Computed values

SevenNet-l3i5+D3(BJ) (machine-learned potential) predicts that Mg5CdTe6 in Cm has a volume per atom of 33.3 Å^3/atom. DFT (LDA) predicts that the AlCaSi(110) surface in I4_1md (13.4 Å film) has an electronic density of states near the Fermi level (within about 0.2 eV) of 0.382 states/eV per atom. B1WC gives a neutral missing antimony atom in Rb4Au2SbBi in Amm2 (32-atom cell) a maximum atom-resolved spin moment of 0.026 Bohr magnetons. DFT-r2SCAN predicts that lead at the germanium position in ScGe (scandium monogermanide) in Pnma (12.5% Pb) has a unit-cell parameter a of 7.572 Å, a lattice constant b of 3.809 Å, a cell length c of 5.494 Å, an avg. dopant–NN distance (9 neighbors) of 2.937 Å and a volume change per atom of 4.047 %. r²SCAN+rVV10 gives a neutral missing selenium atom (site 3 of 6) in a sheet of In4Se3S (32-atom cell) (remark: doubtful) an electron affinity of 4.88 eV. optPBE-vdW gives a neutral As vacancy (site 1 of 2) in Ga3NPAs in P3m1 (36-atom cell) a maximum atom-resolved spin moment of 0.201 Bohr magnetons. DFT-r2SCAN predicts that a neutral missing selenium atom (site 1 of 2) in Zn8S5Se2Te in P3m1 (48-atom cell, from the pure elements) has a formation energy E_f of 3.84 eV. PET-OMat-S (machine-learned potential) gives gallium at the zinc position (next to 10 Zn) in Zn11NiMg in P-1 (1 in 22) (remark: doubtful) a substitutional energy of 0.26 eV. rev-vdW-DF2 gives Si4Se3S in P1 a volume per atom of 23.7 Å^3/atom. DFT-HSE06 gives the BiCa2As(110) surface in P4/mmm (12.5 Å film) a calculated energy gap of 0.00 eV. DFT-PBEsol predicts that the BiPdCa(110) surface in F-43m (7.1 Å film) has a work function of 3.66 eV. BEEF-vdW gives the (110) surface of Au3Sn2Bi2 in C2/m (4.0 Å film) (remark: doubtful: it includes the strain energy of another functional's geometry) an E_surf of 0.39 J/m2.